{"compound": "ZrCo2As2", "space_group": "P-3m1, no. 164", "method": "HSE", "calculated energy gap [eV]": 0.00}
{"compound": "Ta7Pd6", "space_group": "R-3m, no. 166", "system": "using the Ta7Ni6 cell parameters", "method": "HSE", "calculated energy gap [eV]": 0.00}
{"compound": "yuanjiangite (AuSn)", "system": "(0001) plane strained biaxially by +1%", "method": "LAK", "calculated energy gap [eV]": 0.00, "experimental value": "unstrained AuSn (B8_1, P63/mmc): band gap = 0 eV (a metal, no gap)"}
{"compound": "Sc4InAl2N7", "space_group": "R-3m, no. 166", "system": "at 4.5 GPa", "method": "TM", "calculated energy gap [eV]": 0.76}